{"compound": "pre-reaction complex of the gas-phase protolysis Ru(OH)F4 + H2O → Ru(OH)2F3 + HF", "system": "total spin 3/2", "method": "ωB97X-D3(BJ)", "Ru-F distance (bond that the reaction breaks) [Å]": 1.86, "Ru-F Mayer bond order (bond that the reaction breaks)": 0.82, "H-O distance (bond that the reaction breaks) [Å]": 0.97, "H-O Mayer bond order (bond that the reaction breaks)": 0.95, "Ru-O distance (bond that the reaction forms) [Å]": 2.16, "Ru-O Mayer bond order (bond that the reaction forms)": 0.40}
{"compound": "RuO(NH2)2F2 + NH3 → RuO(NH2)3F + HF (gas-phase protonolysis)", "method": "ωB97X-D3(BJ)", "Ru-F distance (reacting bond in the first reactant) [Å]": 1.89, "Ru-F Mayer bond order (reacting bond in the first reactant)": 0.78, "Hirshfeld charge on the Ru in the first reactant [e]": 0.87, "H-N distance (reacting bond in the second reactant) [Å]": 1.01, "H-N Mayer bond order (reacting bond in the second reactant)": 1.00}